Simulation summary

Si(110), with one H on each top Si atom, after adsorbing 1.6 H per nm², removal of one surface atom as SiH4(g), 1.25 nm² cell by r²SCAN+rVV10 (remark: not checked against measurements; a rebuilt layer, which a real surface needn't reach; an upper bound) => removal energy of the most easily removed site found, with surface species providing any ligands 2.53 eV
initially bare Si0.5Ge0.5(100), with buckled dimers (p(2×2)), after adsorbing 4.9 Br per nm², removal of one surface atom as GeBr4(g), surface area of 1.23 nm² per cell by RPBE//r²SCAN+rVV10 (remark: not checked against measurements; an upper bound; one random arrangement of the alloy) => removal energy of the most easily removed site found, with surface species providing any ligands 4.63 eV
initially clean Cu(110) after adsorption of 5.6 H atoms per nm², removal of one surface atom as CuH(g), surface area of 0.72 nm² per cell by RPBE//r²SCAN+rVV10 (remark: not checked against measurements; an upper bound) => removal energy of the most easily removed site found, with surface species providing any ligands 2.70 eV
initially clean Al(111) after adsorption of 3.6 I atoms per nm², removal of one surface atom as Al(g), surface area of 0.83 nm² per cell by rev-vdW-DF2//r²SCAN+rVV10 (remark: not checked against measurements; an upper bound) => removal energy of the most easily removed site found, with surface species providing any ligands 3.56 eV
initially bare amorphous InGaZnO4, after adsorbing 12.0 HCl per nm², removal of one surface atom as H2O(g), 1.16 nm² cell by r²SCAN+rVV10 (remark: not checked against measurements; a rebuilt layer, which a real surface needn't reach; an upper bound; one patch of a glass that a learned potential made) => removal energy of the most easily removed site found, with surface species providing any ligands 1.50 eV